DFT (r2SCAN) gives wurtzite ZnO with Ge on 2.08% of the cation sites and compensating vacancies on 2.08% of the cation sites (stress-free, one quasi-random Zn46GeO48 cell) (remark: not checked against measurements) a c-axis longitudinal acoustic velocity with piezoelectric stiffening of 6.31 km s⁻¹. DFT (LDA) predicts that Sr/Hf co-substituted wurtzite GaN with cation-site fractions of 8.33% Sr and 8.33% Hf (relaxed lattice parameters and positions (zero stress), one Ga40Sr4Hf4N48 SQS, no configurational averaging) (remark: not checked against measurements) has a c-axis longitudinal acoustic velocity with piezoelectric stiffening of 6.84 km s⁻¹. DFT (PBEsol) predicts that P-doped wurtzite GaN (8.33% anion substitution) (Ga48P4N44 periodic cell, no epitaxial constraint, relaxed lattice) (remark: not checked against measurements) has a c-axis longitudinal acoustic velocity with piezoelectric stiffening of 7.78 km s⁻¹.